Computed values

TiNbGe2Si2 (space group C2) was studied in SevenNet-l3i5 (machine-learned potential), where its bulk modulus K equals 138 GPa.
HfNbC2 (space group P4/mmm) was studied in PET-OMat-S (machine-learned potential), where its bulk modulus K equals 258 GPa.
ZnGePAs (space group P3m1) was studied in MACE-MPA-0 (machine-learned potential), where its bulk modulus K equals 65 GPa.
defect chalcopyrite CdGa2Te4 (space group I-4) was studied in PBE, where its bulk modulus K equals 25 GPa.
Within PBE, HgCdSSe (space group Pmm2) is found to have a bulk modulus K of 47 GPa.
Within GFN1-xTB (tight binding), In5NP3As (space group Cm) is found to have a bulk modulus K of 62 GPa.
SrMg2Tl (space group P4/mmm) was studied in PET-MAD-S 1.6 (machine-learned potential) (remark: doubtful: it relaxed to a cell whose proportions differ from the given one's by over 8%), where its bulk modulus K equals 29 GPa.
Within r²SCAN, D022 TaAl3 (space group I4/mmm) is found to have a bulk modulus K of 143 GPa.
rock-salt AlAs was studied in GFN1-xTB (tight binding), where its bulk modulus K equals 90 GPa. Experimentally, AlAs (F-43m) has a bulk modulus of 75.3 GPa.
perovskite SrTaNO2 (space group I4/mcm) was studied in PET-MAD-S 1.6 (machine-learned potential), where its bulk modulus K equals 179 GPa.
KAuTe5 (space group Ibam) was studied in MACE-MPA-0+D3(BJ) (machine-learned potential) (remark: doubtful: it relaxed to a cell whose proportions differ from the given one's by over 8%), where its bulk modulus K equals 26 GPa.
MgHfSi (space group P63/mmc) was studied in PET-MAD-S 1.6 (machine-learned potential), where its bulk modulus K equals 104 GPa.